Computed values

r2SCAN predicts that MgGaON [Pca2_1, orthorhombic] has an electron-phonon coupling λ with 0.05 electrons per atom in r2SCAN of 0.172, a logarithmic mean energy of the phonons that couple with 0.05 electrons per atom in r2SCAN of 44.6 meV, a superconducting temperature by anisotropic theory with 0.05 electrons per atom in r2SCAN of 0.0 K and a superconducting temperature with 0.05 electrons per atom in r2SCAN of 0.0 K. r2SCAN predicts that CaBi2O6 [P-31m] has an electron-phonon coupling λ with 0.05 electrons per atom in r2SCAN of 0.671, a logarithmic mean energy of the phonons that couple with 0.05 electrons per atom in r2SCAN of 23.2 meV, a superconducting temperature by anisotropic theory with 0.05 electrons per atom in r2SCAN of 11.4 K and a superconducting temperature with 0.05 electrons per atom in r2SCAN of 7.8 K. r2SCAN predicts that PbSb2Te4 [R-3m] (remark: the doped crystal may be unstable) has an electron-phonon coupling λ with 0.05 electrons per atom in r2SCAN of 0.77, a logarithmic mean energy of the phonons that couple with 0.05 electrons per atom in r2SCAN of 6.1 meV, a superconducting temperature by anisotropic theory with 0.05 electrons per atom in r2SCAN of 3.2 K and a superconducting temperature with 0.05 electrons per atom in r2SCAN of 3.2 K. r2SCAN gives Ag2CdO4 [I41/a] an electron-phonon coupling λ with 0.05 electrons per atom in r2SCAN of 0.305, a logarithmic mean energy of the phonons that couple with 0.05 electrons per atom in r2SCAN of 28.4 meV, a superconducting temperature by anisotropic theory with 0.05 electrons per atom in r2SCAN of 0.2 K and a superconducting temperature with 0.05 electrons per atom in r2SCAN of 0.2 K. r2SCAN gives Ca9Pb3O2 [P-3m1] an electron-phonon coupling λ with 0.05 electrons per atom in r2SCAN of 0.17, a logarithmic mean energy of the phonons that couple with 0.05 electrons per atom in r2SCAN of 15.9 meV, a superconducting temperature by anisotropic theory with 0.05 electrons per atom in r2SCAN of 0.0 K and a superconducting temperature with 0.05 electrons per atom in r2SCAN of 0.0 K. r2SCAN gives alpha-SnSe an electron-phonon coupling λ with 0.05 electrons per atom in r2SCAN of 0.56, a logarithmic mean energy of the phonons that couple with 0.05 electrons per atom in r2SCAN of 9.0 meV, a superconducting temperature by anisotropic theory with 0.05 electrons per atom in r2SCAN of 2.1 K and a superconducting temperature with 0.05 electrons per atom in r2SCAN of 1.7 K. r2SCAN gives AuCl2 [P-1, triclinic] an electron-phonon coupling λ with 0.05 electrons per atom in r2SCAN of 0.333, a logarithmic mean energy of the phonons that couple with 0.05 electrons per atom in r2SCAN of 7.5 meV, a superconducting temperature by anisotropic theory with 0.05 electrons per atom in r2SCAN of 0.1 K and a superconducting temperature with 0.05 electrons per atom in r2SCAN of 0.0 K. r2SCAN gives Bi4MgTe7 [P-3m1, trigonal] an electron-phonon coupling λ with 0.05 electrons per atom in r2SCAN of 1.103, a logarithmic mean energy of the phonons that couple with 0.05 electrons per atom in r2SCAN of 5.2 meV, a superconducting temperature by anisotropic theory with 0.05 electrons per atom in r2SCAN of 6.7 K and a superconducting temperature with 0.05 electrons per atom in r2SCAN of 5.3 K. r2SCAN gives orthorhombic perovskite CaTiO3 an electron-phonon coupling λ with 0.05 electrons per atom in r2SCAN of 0.164, a logarithmic mean energy of the phonons that couple with 0.05 electrons per atom in r2SCAN of 39.7 meV, a superconducting temperature by anisotropic theory with 0.05 electrons per atom in r2SCAN of 0.0 K and a superconducting temperature with 0.05 electrons per atom in r2SCAN of 0.0 K. r2SCAN predicts that orthorhombic CaZrO3 [Pnma] has an electron-phonon coupling λ with 0.05 electrons per atom in r2SCAN of 0.41, a logarithmic mean energy of the phonons that couple with 0.05 electrons per atom in r2SCAN of 26.4 meV, a superconducting temperature by anisotropic theory with 0.05 electrons per atom in r2SCAN of 1.4 K and a superconducting temperature with 0.05 electrons per atom in r2SCAN of 1.2 K. r2SCAN gives SbSiTe3 [R-3] an electron-phonon coupling λ with 0.05 electrons per atom in r2SCAN of 1.29, a logarithmic mean energy of the phonons that couple with 0.05 electrons per atom in r2SCAN of 7.1 meV, a superconducting temperature by anisotropic theory with 0.05 electrons per atom in r2SCAN of 8.8 K and a superconducting temperature with 0.05 electrons per atom in r2SCAN of 8.5 K. r2SCAN predicts that AgCoO2 [P6_3/mmc, hexagonal] has an electron-phonon coupling λ with 0.05 electrons per atom in r2SCAN of 0.115, a logarithmic mean energy of the phonons that couple with 0.05 electrons per atom in r2SCAN of 34.8 meV, a superconducting temperature by anisotropic theory with 0.05 electrons per atom in r2SCAN of 0.0 K and a superconducting temperature with 0.05 electrons per atom in r2SCAN of 0.0 K. r2SCAN gives alpha-GeS an electron-phonon coupling λ with 0.05 electrons per atom in r2SCAN of 0.77, a logarithmic mean energy of the phonons that couple with 0.05 electrons per atom in r2SCAN of 12.8 meV, a superconducting temperature by anisotropic theory with 0.05 electrons per atom in r2SCAN of 6.3 K and a superconducting temperature with 0.05 electrons per atom in r2SCAN of 6.1 K. r2SCAN gives Ag2PbO2 [C2/c, monoclinic] an electron-phonon coupling λ with 0.05 electrons per atom in r2SCAN of 0.495, a logarithmic mean energy of the phonons that couple with 0.05 electrons per atom in r2SCAN of 16.5 meV, a superconducting temperature by anisotropic theory with 0.05 electrons per atom in r2SCAN of 1.8 K and a superconducting temperature with 0.05 electrons per atom in r2SCAN of 1.7 K.